Computed values

Compound	Symmetry	Method	Formation energy [eV/atom]	observed
CsLiTeBr₆	#149	r2SCAN+rVV10	-1.06	-
CsK(BH₄)₂	#166	r2SCAN	-0.46	-
Sc8CoSn2	Immm	r2SCAN	-0.36	-
CoNbS2	P21/c	r2SCAN	-0.85	-
SrLaAuS₃	#11	r2SCAN+rVV10	-1.80	-
ScV₆Ge₆	#191	r2SCAN	-0.47	-
Ta4C3	C2/m	r2SCAN	-0.62	-
Na₃Dy₂HoS₆	#12	r2SCAN	-2.15	-
Ba₃Ni₂NpO₉	#164	r2SCAN+U	-2.52	-
Ti2CSe	P63/mmc	r2SCAN	-1.22	-
B33 TiNi	Cmcm	r2SCAN	-0.40	TiNi (phase not stated): formation enthalpy = -15.9 kcal/mol, or -0.345 eV/atom (298 K)
CrRh₂Pt₈	#12	r2SCAN	-0.14	-
LiPbRhF₆	#163	r2SCAN	-2.38	-
MnCoB₂	#26	r2SCAN	-0.31	-
KTl₂Cu₂F₇	#139	r2SCAN+U	-2.12	-
Pt13B2	P-1	r2SCAN	-0.10	-
C₉H₁₈Cl₂N₆OS	#2	r2SCAN+rVV10	-0.26	-
La₃VO₅(OH)₃	#11	r2SCAN+U	-2.83	-
Cs3Rb2Cl3F2	I4/mmm	r2SCAN+rVV10	-2.50	-
Ta4WS8	P63/mmc	r2SCAN	-1.13	-
CsK₂Au₃	#123	r2SCAN	-0.32	-
Fr2TlAs	Amm2	r2SCAN+rVV10	-0.38	-
MgPd₃Sn	#15	r2SCAN	-0.61	-
HfTiNbAu	P4mm	r2SCAN	-0.28	-